1. Al2As6Ga3In [P1], neutral missing Al atom (VAl), supercell size: 36 atoms, reference: pure elements: PET-OMAD-S (machine-learned potential) formation energy 3.33 eV
2. Ag3F7Fe [Cmmm], neutral missing Ag atom (VAg) (8-fold site), supercell size: 33 atoms, reference: pure elements: HSE06 (remark: not the ground state; doubtful: it includes the strain energy of another functional's geometry) formation energy 1.44 eV
3. As5Ga6InP2 [Imm2], neutral missing As atom (VAs) (site 1 of 5), supercell size: 28 atoms, reference: pure elements: r²SCAN formation energy 2.83 eV
4. Pd5Se2Sn, neutral Sn antisite on the Se site (SnSe) in a sheet, supercell size: 32 atoms, reference: pure elements: HSE06 (remark: doubtful: it includes the strain energy of another functional's geometry) formation energy 0.15 eV